First-principles data

## SrPdF6 in Fm-3m
r²SCAN+D3(BJ) results
static ε_r: 4.1

## rhombohedral Ga5AlN6 in R3
PBEsol results
static ε_r: 10.1

## monoclinic LaCN2Cl in P21/m
r2SCAN results
static ε_r: 13.8

## CaCdZnO3 in P21/m
PBEsol results
remark: doubtful: two programs disagree under PBEsol
static ε_r: 24.5